First-principles data

Q: What does LDA (VWN) give for lutetium monosilicide (No. 63) (at the lattice parameters of ScSi)?
A: The density of states within about 0.2 eV of the Fermi level is 0.456 states/eV per atom and the mean Fermi velocity is 4.935 10⁵ m/s.

Task: estimate the rVV10 result for Ag2Zr (No. 139) (at the lattice parameters of YAg2).
Answer: density of states within about 0.2 eV of the Fermi level 0.664 states/eV per atom and mean Fermi velocity 2.103 10⁵ m/s